Crystal & System & Method & Remark & Result \\
\hline
a-In-Zn-O (cation ratio In:Zn = 1:5) & O atom (neighbours Zn at 1.89 Å (which has 4 O), Zn at 1.92 Å (4 O), Zn at 1.96 Å (4 O), Zn at 2.04 Å (5 O); 3.36 Å from the defect) at an O vacancy (charge +2; the missing O was bonded to 4 Zn; nearest metals Zn at 1.7 Å, Zn at 2.1 Å, Zn at 2.9 Å, Zn at 2.9 Å and Zn at 3.0 Å) & LAK with a full core hole on r²SCAN geometries & such values missed their lab check; a learned potential made the glass & O K-edge XANES onset shift (same atom, with defect minus without) -0.31 eV; E$_{centroid}$(with defect) − E$_{centroid}$(without defect) for the same atom's O K-edge absorption 0.35 eV \\
a-InGaZnO (In:Ga:Zn = 1:4:1) & O atom (neighbours Ga at 1.95 Å (which has 5 O), Ga at 2.10 Å (5 O), In at 2.14 Å (5 O), In at 2.17 Å (6 O); 2.45 Å from the defect) at an O vacancy (charge 0; the missing O was bonded to 1 In, 2 Ga and 1 Zn; nearest metals Ga at 1.5 Å, Zn at 1.7 Å, Ga at 2.3 Å, In at 2.3 Å and Ga at 3.5 Å) & LAK with a full core hole on r²SCAN geometries & such values missed their lab check; a learned potential made the glass & O K-edge XANES onset shift (same atom, with defect minus without) -0.09 eV; E$_{centroid}$(with defect) − E$_{centroid}$(without defect) for the same atom's O K-edge absorption -0.14 eV \\
amorphous Ga-Zn oxide (Ga:Zn = 5:1) & O atom (neighbours Ga at 1.86 Å (which has 4 O), Ga at 1.91 Å (4 O), Ga at 2.06 Å (5 O); 1.6 Å from the defect) at an O vacancy (charge +2; the missing O was bonded to 2 Ga and 1 Zn; nearest metals Ga at 2.0 Å, Ga at 2.1 Å, Zn at 2.5 Å, Ga at 3.6 Å and Zn at 3.7 Å) & r²SCAN with half a core hole & such values missed their lab check; a learned potential made the glass & O K-edge XANES onset shift (same atom, with defect minus without) 0.42 eV; E$_{centroid}$(with defect) − E$_{centroid}$(without defect) for the same atom's O K-edge absorption -0.36 eV \\
amorphous InGaZnO$_{4}$ & O atom (neighbours Ga at 1.85 Å (which has 4 O), Zn at 1.91 Å (4 O), In at 2.16 Å (5 O); 1.68 Å from the defect) at an O vacancy (charge +2; the missing O was bonded to 1 In, 1 Ga and 2 Zn; nearest metals Zn at 1.9 Å, Ga at 2.0 Å, Zn at 2.4 Å, In at 2.5 Å and Ga at 3.2 Å) & LAK with a full core hole on r²SCAN geometries & such values missed their lab check; a learned potential made the glass & O K-edge XANES onset shift (same atom, with defect minus without) 0.89 eV; E$_{centroid}$(with defect) − E$_{centroid}$(without defect) for the same atom's O K-edge absorption 0.39 eV \\
amorphous In-Ga-Zn oxide (In:Ga:Zn = 3:2:1) & O atom (neighbours Ga at 1.85 Å (which has 4 O), Zn at 1.86 Å (4 O), In at 2.06 Å (5 O); 2.32 Å from the defect) at an O vacancy (charge +2; the missing O was bonded to 1 In, 2 Ga and 1 Zn; nearest metals In at 2.3 Å, Zn at 2.4 Å, Ga at 2.6 Å, Ga at 2.7 Å and Ga at 3.1 Å) & LAK with a full core hole on r²SCAN geometries & such values missed their lab check; a learned potential made the glass & O K-edge XANES onset shift (same atom, with defect minus without) -0.03 eV; E$_{centroid}$(with defect) − E$_{centroid}$(without defect) for the same atom's O K-edge absorption -0.18 eV \\
a-In-Ga-O (cation ratio In:Ga = 1:5) & O atom (neighbours Ga at 1.81 Å (which has 4 O), Ga at 2.03 Å (6 O), Ga at 2.05 Å (5 O), Ga at 2.19 Å (5 O); 2.34 Å from the defect) at an O vacancy (charge +2; the missing O was bonded to 3 Ga; nearest metals Ga at 2.1 Å, Ga at 2.5 Å, Ga at 2.8 Å, Ga at 3.1 Å and Ga at 3.2 Å) & LAK with a full core hole on r²SCAN geometries & such values missed their lab check; a learned potential made the glass & O K-edge XANES onset shift (same atom, with defect minus without) -0.67 eV; E$_{centroid}$(with defect) − E$_{centroid}$(without defect) for the same atom's O K-edge absorption -0.38 eV \\
a-Ga-Zn-O (cation ratio Ga:Zn = 1:1) & O atom (neighbours Ga at 1.81 Å (which has 4 O), Ga at 1.81 Å (4 O), Zn at 2.07 Å (4 O); 3.29 Å from the defect) at an O vacancy (charge +2; the missing O was bonded to 2 Ga and 1 Zn; nearest metals Ga at 1.6 Å, Ga at 2.0 Å, Zn at 2.0 Å, Zn at 3.0 Å and Zn at 3.4 Å) & LAK with a full core hole on r²SCAN geometries & such values missed their lab check; a learned potential made the glass; includes a lasting rearrangement of the glass & O K-edge XANES onset shift (same atom, with defect minus without) -0.08 eV; E$_{centroid}$(with defect) − E$_{centroid}$(without defect) for the same atom's O K-edge absorption 0.39 eV \\
amorphous In-Ga-Zn oxide (In:Ga:Zn = 3:1:1) & O atom (of those within 4 Å) whose 1s level changes most at an O vacancy (charge 0) & LAK with a full core hole on r²SCAN geometries & such values missed their lab check; a learned potential made the glass; some sites may ionize in a larger cell; some sites aren't minima in HSE06; some sites include a lasting rearrangement of the glass & average defect-induced shift in the absorption onset of the O K edge, same atom with and without the defect, for the 6 absorbing sites bonded to 3 In -0.50 eV; E$_{onset}$(defect) − E$_{onset}$(defect-free) for the O K edge of the same atom, averaged over the 4 sites bound to 3 In and 1 Ga -0.32 eV; average defect-induced shift in the absorption onset of the O K edge, same atom with and without the defect, for the 3 absorbing sites bonded to 1 In, 1 Ga and 2 Zn -0.39 eV; O K-edge absorption centroid shift relative to the same atom without the defect, averaged over 31 sites -0.07 eV; lowest value over 31 sites of the oxygen K-edge X-ray absorption centroid shift, referenced to the same atom without the defect -0.67 eV; O K-edge absorption centroid shift relative to the same atom without the defect, maximum over 31 sites 0.30 eV \\
a-Ga-Zn-O (cation ratio Ga:Zn = 1:2) & O atom (of a hydroxyl; neighbours Ga at 1.92 Å (which has 4 O), Zn at 2.08 Å (4 O), Zn at 2.22 Å (5 O); H at 0.970 Å; 0.97 Å from the defect) at interstitial H (charge +1; as a hydroxyl; nearest metals Ga at 2.4 Å, Zn at 2.5 Å, Zn at 2.6 Å, Ga at 2.8 Å and Zn at 3.1 Å) & r²SCAN with half a core hole & such values missed their lab check; a learned potential made the glass & O K-edge XANES onset shift (same atom, with defect minus without) 2.13 eV; E$_{centroid}$(with defect) − E$_{centroid}$(without defect) for the same atom's O K-edge absorption 0.98 eV \\
amorphous In-Zn oxide (In:Zn = 2:1) & O atom (of a hydroxyl; neighbours In at 2.08 Å (which has 5 O), In at 2.10 Å (5 O); H at 0.997 Å; 1.0 Å from the defect) at interstitial H (charge +1; as a hydroxyl; nearest metals Zn at 2.5 Å, In at 2.6 Å, In at 2.7 Å, In at 3.1 Å and Zn at 3.1 Å) & r²SCAN with half a core hole & such values missed their lab check; a learned potential made the glass; includes a lasting rearrangement of the glass & O K-edge XANES onset shift (same atom, with defect minus without) 1.21 eV; E$_{centroid}$(with defect) − E$_{centroid}$(without defect) for the same atom's O K-edge absorption 1.29 eV \\
a-InGaZnO (In:Ga:Zn = 1:2:1) & O atom (of those within 4 Å) whose 1s level changes most at an O vacancy (charge 0) & r²SCAN with a full core hole & such values missed their lab check; a learned potential made the glass; some sites include a lasting rearrangement of the glass & E$_{onset}$(defect) − E$_{onset}$(defect-free) for the O K edge of the same atom, averaged over the 4 sites bound to 1 In and 2 Ga -0.29 eV; average defect-induced shift in the absorption onset of the O K edge, same atom with and without the defect, for the 9 absorbing sites bonded to 1 In, 1 Ga and 1 Zn -0.26 eV; average defect-induced shift in the absorption onset of the O K edge, same atom with and without the defect, for the 3 absorbing sites bonded to 1 In, 1 Ga and 2 Zn -0.42 eV; O K-edge absorption centroid shift relative to the same atom without the defect, averaged over 32 sites 0.00 eV; lowest value over 32 sites of the oxygen K-edge X-ray absorption centroid shift, referenced to the same atom without the defect -0.37 eV; O K-edge absorption centroid shift relative to the same atom without the defect, maximum over 32 sites 0.75 eV \\
a-In-Zn-O (cation ratio In:Zn = 5:1) & O atom (neighbours In at 2.05 Å (which has 4 O), In at 2.07 Å (5 O), In at 2.11 Å (5 O); 2.75 Å from the defect) at an O vacancy (charge 0; the missing O was bonded to 3 In; nearest metals In at 1.9 Å, In at 2.5 Å, In at 2.5 Å, In at 3.1 Å and In at 3.3 Å) & r²SCAN with half a core hole & such values missed their lab check; a learned potential made the glass; it may ionize in a larger cell & O K-edge XANES onset shift (same atom, with defect minus without) -0.45 eV; E$_{centroid}$(with defect) − E$_{centroid}$(without defect) for the same atom's O K-edge absorption 0.01 eV \\
a-InGaZnO (In:Ga:Zn = 2:1:3) & hydroxyl's O at interstitial H (charge +1) & r²SCAN with half a core hole & such values missed their lab check; a learned potential made the glass; some sites include a lasting rearrangement of the glass & average defect-induced shift in the absorption onset of the O K edge, same atom with and without the defect, for the 5 absorbing sites bonded to 1 In, 1 Ga and 1 Zn 1.86 eV; E$_{onset}$(defect) − E$_{onset}$(defect-free) for the O K edge of the same atom, averaged over the 5 sites bound to 1 In and 2 Zn 2.07 eV; average defect-induced shift in the absorption onset of the O K edge, same atom with and without the defect, for the 5 absorbing sites bonded to 3 Zn 2.30 eV; O K-edge absorption centroid shift relative to the same atom without the defect, averaged over 29 sites 1.42 eV; lowest value over 29 sites of the oxygen K-edge X-ray absorption centroid shift, referenced to the same atom without the defect 0.72 eV; O K-edge absorption centroid shift relative to the same atom without the defect, maximum over 29 sites 1.84 eV \\
a-Ga-Zn-O (cation ratio Ga:Zn = 2:1) & O atom (neighbours Ga at 1.87 Å (which has 4 O), Ga at 1.87 Å (4 O), Zn at 1.92 Å (4 O); 3.9 Å from the defect) at an O vacancy (charge 0; the missing O was bonded to 3 Ga; nearest metals Ga at 1.4 Å, Ga at 2.2 Å, Ga at 2.8 Å, Zn at 3.3 Å and Ga at 3.3 Å) & r²SCAN with half a core hole & such values missed their lab check; a learned potential made the glass & O K-edge XANES onset shift (same atom, with defect minus without) 0.44 eV; E$_{centroid}$(with defect) − E$_{centroid}$(without defect) for the same atom's O K-edge absorption 0.05 eV \\
a-InGaZnO (In:Ga:Zn = 3:1:2) & O atom (neighbours Ga at 1.98 Å (which has 4 O), Zn at 2.11 Å (4 O), In at 2.12 Å (5 O), Ga at 2.22 Å (5 O); 2.39 Å from the defect) at an O vacancy (charge 0; the missing O was bonded to 3 In and 1 Ga; nearest metals In at 1.5 Å, Ga at 1.8 Å, In at 2.3 Å, In at 2.4 Å and Zn at 3.0 Å) & r²SCAN with half a core hole & such values missed their lab check; a learned potential made the glass; it may ionize in a larger cell & O K-edge XANES onset shift (same atom, with defect minus without) -1.00 eV; E$_{centroid}$(with defect) − E$_{centroid}$(without defect) for the same atom's O K-edge absorption -0.43 eV \\
amorphous Ga-Zn oxide (Ga:Zn = 1:5) & O atom (neighbours Zn at 1.83 Å (which has 3 O), Zn at 1.89 Å (5 O), Zn at 1.94 Å (4 O); 3.22 Å from the defect) at an O vacancy (charge +2; the missing O was bonded to 4 Zn; nearest metals Zn at 2.3 Å, Zn at 2.7 Å, Zn at 2.8 Å, Zn at 3.4 Å and Zn at 3.7 Å) & r²SCAN with a full core hole & such values missed their lab check; a learned potential made the glass & O K-edge XANES onset shift (same atom, with defect minus without) -0.90 eV; E$_{centroid}$(with defect) − E$_{centroid}$(without defect) for the same atom's O K-edge absorption -0.18 eV \\